Simulation summary

DFT (PBEsol) run on Mn2FeGaN (P4/mmm) finished: lattice constant a = 3.710 Å, lattice constant c = 3.714 Å
r2SCAN meta-GGA run on La6PtSe5 (C2/m), Zr substituting for La (site 1 of 2), 1 in 18 finished: lattice constant a = 7.475 Å, unit-cell parameter b = 12.87 Å, lattice constant c = 7.467 Å, avg. dopant–NN distance (6 neighbors) = 2.894 Å, relative change in mean atomic volume = -1.577 %